Computed values

MgSn2HgTe4 (space group P2/m) / SCAN / DOS near EF (about ±0.4 eV) 0.303 states/eV per atom
VPt4 (space group C2/m) / r2SCAN+SOC / DOS near EF (about ±0.4 eV) 1.036 states/eV per atom
Sr4CaB3N6 (space group Im-3m), N-site P, 1/12 substitution / DFT (PBEsol) / DOS near EF (about ±0.4 eV) 0.288 states/eV per atom
CaPd2Ag4 (space group I4/mmm), neutral Ag-on-Pd antisite, 28-atom host supercell / r2SCAN meta-GGA / DOS near EF (about ±0.4 eV) 0.299 states/eV per atom
Hf2Zr2WC5 (space group R3m), Hf-site Ti (site 2 of 2), 16.7% Ti doping / DFT (PBEsol) (remark: doubtful: this method may have relaxed the cell to another structure than the given one) / DOS near EF (about ±0.4 eV) 0.236 states/eV per atom
Ta4Mo5 (space group I4/mmm), Ta-site Nb, 1/12 substitution / DFT (PBEsol) / DOS near EF (about ±0.4 eV) 0.668 states/eV per atom
Mg4Zn3 (space group R-3), Mg-site Cu (next to 8 Mg and 6 Zn), 1/16 substitution / DFT (PBEsol) / DOS near EF (about ±0.4 eV) 0.293 states/eV per atom
Nb2W2S7Se (space group P3m1), Sb substituting for S (site 7 of 7), 14.3% Sb / GFN1-xTB (tight binding) (remark: doubtful: it relaxed to a cell whose proportions differ from the given one's by over 8%) / DOS near EF (about ±0.4 eV) 0.593 states/eV per atom
HfWRuC (space group P-6m2) / vdW-DF-cx / DOS near EF (about ±0.4 eV) 0.542 states/eV per atom
Sc2HfS4 (space group Cmmm) / DFT (PBEsol) / DOS near EF (about ±0.4 eV) 0.404 states/eV per atom
Ca8La2Y6Te15S (space group Cm) / DFT (PBEsol) / DOS near EF (about ±0.4 eV) 0.424 states/eV per atom
Ti5Ir3 (space group P4/mmm), Ti-site Mo (site 3 of 3), 1/20 substitution / OFR2 / DOS near EF (about ±0.4 eV) 0.798 states/eV per atom
Nb5Si3 (space group Fmmm), Hf substituting for Nb (4-fold site), 1 in 20 / r2SCAN+SOC / DOS near EF (about ±0.4 eV) 0.357 states/eV per atom
Pd2AuZn3 (space group P4/mmm), neutral Pd-on-Au antisite, 24-atom host supercell / DFT-LDA / DOS near EF (about ±0.4 eV) 0.308 states/eV per atom
Zr2Cu2Ga3 (space group P21/m), neutral Ga-on-Zr antisite (9-fold site), 28-atom cell / r2SCAN meta-GGA / DOS near EF (about ±0.4 eV) 0.371 states/eV per atom
Ta3AlC2 (space group P63/mmc), Li substituting for Al, 1 in 8 / r2SCAN+SOC / DOS near EF (about ±0.4 eV) 0.271 states/eV per atom